compound  symmetry  method  magnetization M [μB/atom]
Si₂O₃(SO₄)  C2, monoclinic  GGA-PBE  0.00
Hf₂Ni₇Si₅  I4/mmm, tetragonal  r²SCAN  0.00